ωB97M-V/SMD//B3LYP-D4 run on second intermediate in the aqueous cleavage of the W-N bond of WO2(OH)-NHWO2OH (a cluster model of the oxidised surface of a nitride of W) by HO2⁻ (keeping its O-O bond), 3 further explicit waters, etchant at 1 mol/L, a path on which the metal first binds the new group; at this point: with the bond whole and a new group other than water on the metal finished: Wiberg bond order (WBO) of the tungsten–nitrogen bond to the leaving group = 0.52, IAO charge on the central W atom = 2.05 e, IAO partial charge of the leaving nitrogen atom = -0.98 e